Calculations on MoO3 in Cmcm (+1% uniaxial strain along [100]) with r²SCAN+rVV10 yield a strain energy Es of 1.728 meV per atom and a longitudinal stress in uniaxial tension (+) or compression (−) of 4.900 GPa.

Calculations on RuFeP₄ in P2/m (+2% biaxial (001) strain at constant perpendicular cell length) with r²SCAN+rVV10 yield a strain energy Es of 16.14 meV per atom and a mean biaxial stress (tension positive) of 9.225 GPa.

Calculations on Ba₂SrTi₃O₉ in Amm2 ((010) biaxial strain, ε = -4.5%) with MACE-MPA-0 (machine-learned potential) yield a strain energy Es of 58.42 meV per atom and a mean biaxial stress (tension positive) of -17.54 GPa.

With DFT-PBEsol, we obtain for SrRuO₃ in I4/mcm ((100) biaxial strain, ε = -1.2%) (remark: doubtful) a strain energy Es of 3.494 meV per atom and a mean biaxial stress (tension positive) of -3.577 GPa.

With BEEF-vdW, we obtain for CdZn₂O₃ in P3m1 ((101̄0) biaxial strain, ε = +2.25%) a strain energy Es of 6.644 meV per atom and a mean biaxial stress (tension positive) of 3.502 GPa.

Calculations on RuNi₅ in Amm2 ((010) biaxial strain, ε = +2.4%) with MACE-MPA-0 (machine-learned potential) yield a strain energy Es of 14.84 meV per atom and a mean biaxial stress (tension positive) of 8.436 GPa.

Calculations on BaPbSn₂O₆ in Pmm2 (-4.5% biaxial (010) strain at constant perpendicular cell length) with DFT-PBEsol yield a strain energy Es of 73.51 meV per atom and a mean biaxial stress (tension positive) of -20.99 GPa.

Calculations on MnPt3 in P4/mmm (+1.6% biaxial strain in the (001) plane) with SevenNet-0 (machine-learned potential) yield a strain energy Es of 5.385 meV per atom and a mean biaxial stress (tension positive) of 3.599 GPa.

Calculations on Nb2Co2In in P4/mbm (+3% uniaxial strain along [100]) with SevenNet-0 (machine-learned potential) yield a strain energy Es of 3.668 meV per atom and a longitudinal stress in uniaxial tension (+) or compression (−) of 2.129 GPa.

Calculations on GaAlPAs in Pmm2 ((001) biaxial strain, ε = -2%) with GFN1-xTB (tight binding) yield a strain energy Es of 5.653 meV per atom and a mean biaxial stress (tension positive) of -2.107 GPa.

Calculations on MoCo₄Al₅ in P4/mmm ((001) biaxial strain, ε = -2.4%) with r²SCAN+SOC (remark: doubtful) yield a strain energy Es of 6.264 meV per atom.

With PET-OMat-S (machine-learned potential), we obtain for tetragonal InTe (+2.4% strain along the [001] axis, no transverse cell relaxation) a strain energy Es of 2.638 meV per atom and a longitudinal stress in uniaxial tension (+) or compression (−) of 1.014 GPa.

With PET-OMat-S (machine-learned potential), we obtain for Y₂RuZnC in P4/mmm ((100) biaxial strain, ε = +1%) a strain energy Es of 3.656 meV per atom and a mean biaxial stress (tension positive) of 2.973 GPa.

Calculations on W₃Au in Pm3̄n (+1.6% strain along the [111] axis, no transverse cell relaxation) with AM05 yield a strain energy Es of 4.159 meV per atom and a longitudinal stress in uniaxial tension (+) or compression (−) of 5.454 GPa.

With PET-OMat-S (machine-learned potential), we obtain for Mn₃Cr₅Fe₃Si₅ in R3m ((0001) biaxial strain, ε = -3%) a strain energy Es of 25.39 meV per atom and a mean biaxial stress (tension positive) of -12.57 GPa.

With MACE-MPA-0 (machine-learned potential), we obtain for AuVF₆ in R3̄ (+3% uniaxial deformation along [0001]) a strain energy Es of 0.201 meV per atom and a longitudinal stress in uniaxial tension (+) or compression (−) of 0.099 GPa.

With MACE-MPA-0 (machine-learned potential), we obtain for a two-dimensional crystal of TaMoS₂Se₂ (uniaxial strain of +4% parallel to the shortest primitive vector) a strain energy Es of 11.17 meV per atom and an in-plane uniaxial stress (+ tensile, − compressive) of 2.670 N/m.

Calculations on SiN₂ in Pa3̄ ((001) biaxial strain, ε = -1.2%) with DFT-PBEsol yield a strain energy Es of 5.856 meV per atom and a mean biaxial stress (tension positive) of -10.75 GPa.

With DFT-PBEsol, we obtain for La2NiGa10 in I4/mmm (+2% biaxial strain in the (100) plane) (remark: doubtful) a strain energy Es of 4.337 meV per atom.

Calculations on Pb2SnNb3O9 in Cmmm (+2.25% shear strain between [100] and [001]) with PET-OMAD-S (machine-learned potential) yield a strain energy Es of 0.598 meV per atom and a shear stress τ of 0.661 GPa.

Calculations on ordered Mg₀.₄Zn₀.₆O in Imm2 ((001) biaxial strain, ε = -4.5%) with MACE-MPA-0 (machine-learned potential) yield a strain energy Es of 18.62 meV per atom and a mean biaxial stress (tension positive) of -5.568 GPa.

Calculations on Zn₃V₂O₈ in R3̄m ((0001) biaxial strain, ε = +1%) with DFT (r2SCAN) yield a strain energy Es of 1.466 meV per atom and a mean biaxial stress (tension positive) of 2.102 GPa.

With SevenNet-0+D3(BJ) (machine-learned potential), we obtain for ordered In₀.₄Ga₀.₆P in Cm (+1.2% uniaxial deformation along [010]) a strain energy Es of 0.747 meV per atom and a longitudinal stress in uniaxial tension (+) or compression (−) of 0.904 GPa.

With DFT (r2SCAN), we obtain for alpha-Si3N4 in P31c (+3.6% shear strain between [0001] and [11-20]) a strain energy Es of 5.837 meV per atom and a shear stress τ of 4.979 GPa.

Calculations on V₃W₅ in Im3̄m (-2.4% uniaxial deformation along [111]) with DFT (r2SCAN) (remark: doubtful) yield a strain energy Es of 8.720 meV per atom.

Calculations on anti-CdCl2-type Cs₂O ((0001) biaxial strain, ε = +1.5%) with PET-OMat-S (machine-learned potential) yield a strain energy Es of 1.167 meV per atom and a mean biaxial stress (tension positive) of 0.339 GPa.

Calculations on PtPd₃Ni₄ in I4/mmm ((001) biaxial strain, ε = +1.5%) with SevenNet-l3i5 (machine-learned potential) yield a strain energy Es of 2.763 meV per atom and a mean biaxial stress (tension positive) of 2.092 GPa.

With MACE-MPA-0 (machine-learned potential), we obtain for Cr₃Re₄ in I4/mmm (+1.5% shear deformation between [100] and [001]) a strain energy Es of 1.104 meV per atom and a shear stress τ of 1.740 GPa.

Calculations on CoPtCu₅ in Cm ((001) biaxial strain, ε = -1%) with EAM (force field) yield a strain energy Es of 2.021 meV per atom and a mean biaxial stress (tension positive) of -2.797 GPa.

With DFT (LDA), we obtain for SnGeSSe in Pm (+1.5% shear deformation between [100] and [001]) a strain energy Es of 0.428 meV per atom and a shear stress τ of 0.403 GPa.

With PET-MAD-S 1.6 (machine-learned potential), we obtain for TaRh₂ in Cmmm (+1.5% biaxial (100) strain at constant perpendicular cell length) a strain energy Es of 10.28 meV per atom and a mean biaxial stress (tension positive) of 7.228 GPa.

Calculations on Pt₃AuZn₄ in P4/mmm (+0.5% uniaxial deformation along [100]) with MACE-MPA-0 (machine-learned potential) yield a strain energy Es of 0.156 meV per atom and a longitudinal stress in uniaxial tension (+) or compression (−) of 0.667 GPa.